First-principles data

## Pb6S5Se (P-3m1), +2.4% biaxial strain in the (0001) plane
LDA results
remark: doubtful: the gap is so narrow that the bands may be crossed or inverted
calculated min. direct gap: 0.342 eV

## PbHfBa2O6 (P4/mmm)
RPBE results
calculated min. direct gap: 0.929 eV